DFT results

1. Nb8BaO14 (Pbam): r2SCAN vibrational free energy (50 K) 65 meV/atom, vibrational free energy (100 K) 64 meV/atom, vibrational free energy (200 K) 56 meV/atom, vibrational free energy (298 K) 41 meV/atom, vibrational free energy (600 K) -42 meV/atom, vibrational free energy (1000 K) -208 meV/atom
2. Gd5Pb3 (P63/mcm): r2SCAN vibrational free energy (50 K) 14 meV/atom, vibrational free energy (100 K) 5 meV/atom, vibrational free energy (200 K) -29 meV/atom, vibrational free energy (298 K) -75 meV/atom, vibrational free energy (600 K) -260 meV/atom, vibrational free energy (1000 K) -566 meV/atom
3. Pt2Sr3O6 (C2/c): r2SCAN vibrational free energy (50 K) 55 meV/atom, vibrational free energy (100 K) 53 meV/atom, vibrational free energy (200 K) 41 meV/atom, vibrational free energy (298 K) 20 meV/atom, vibrational free energy (600 K) -81 meV/atom, vibrational free energy (1000 K) -272 meV/atom
4. K3SbSe3 (P2_13): r²SCAN+rVV10 vibrational free energy (50 K) 19 meV/atom, vibrational free energy (100 K) 12 meV/atom, vibrational free energy (200 K) -17 meV/atom, vibrational free energy (298 K) -57 meV/atom, vibrational free energy (600 K) -225 meV/atom, vibrational free energy (1000 K) -507 meV/atom
5. ZnBeS2 (Pna21): r2SCAN vibrational free energy (50 K) 56 meV/atom, vibrational free energy (100 K) 55 meV/atom, vibrational free energy (200 K) 44 meV/atom, vibrational free energy (298 K) 26 meV/atom, vibrational free energy (600 K) -70 meV/atom, vibrational free energy (1000 K) -253 meV/atom
6. HfAlCuS4 (Imma): r2SCAN vibrational free energy (50 K) 41 meV/atom, vibrational free energy (100 K) 38 meV/atom, vibrational free energy (200 K) 23 meV/atom, vibrational free energy (298 K) -2 meV/atom, vibrational free energy (600 K) -119 meV/atom, vibrational free energy (1000 K) -333 meV/atom
7. AlInS2 (C2/m): r²SCAN+rVV10 vibrational free energy (50 K) 38 meV/atom, vibrational free energy (100 K) 33 meV/atom, vibrational free energy (200 K) 12 meV/atom, vibrational free energy (298 K) -19 meV/atom, vibrational free energy (600 K) -153 meV/atom, vibrational free energy (1000 K) -390 meV/atom
8. ScGaB2O6 (R-3): r2SCAN vibrational free energy (50 K) 102 meV/atom, vibrational free energy (100 K) 101 meV/atom, vibrational free energy (200 K) 96 meV/atom, vibrational free energy (298 K) 86 meV/atom, vibrational free energy (600 K) 24 meV/atom, vibrational free energy (1000 K) -107 meV/atom
9. Li2FeF5 (C2/c): r²SCAN+U vibrational free energy (50 K) 56 meV/atom, vibrational free energy (100 K) 55 meV/atom, vibrational free energy (200 K) 45 meV/atom, vibrational free energy (298 K) 27 meV/atom, vibrational free energy (600 K) -67 meV/atom, vibrational free energy (1000 K) -248 meV/atom
10. HgCu2O4 (I4_1/a): r2SCAN vibrational free energy (50 K) 64 meV/atom, vibrational free energy (100 K) 61 meV/atom, vibrational free energy (200 K) 50 meV/atom, vibrational free energy (298 K) 32 meV/atom, vibrational free energy (600 K) -61 meV/atom, vibrational free energy (1000 K) -240 meV/atom
11. Mo2Hg2O7 (P-1): r2SCAN vibrational free energy (50 K) 63 meV/atom, vibrational free energy (100 K) 60 meV/atom, vibrational free energy (200 K) 45 meV/atom, vibrational free energy (298 K) 23 meV/atom, vibrational free energy (600 K) -83 meV/atom, vibrational free energy (1000 K) -277 meV/atom
12. K2ZrN6H12 (R-3c): r2SCAN vibrational free energy (50 K) 200 meV/atom, vibrational free energy (100 K) 198 meV/atom, vibrational free energy (200 K) 190 meV/atom, vibrational free energy (298 K) 176 meV/atom, vibrational free energy (600 K) 110 meV/atom, vibrational free energy (1000 K) -19 meV/atom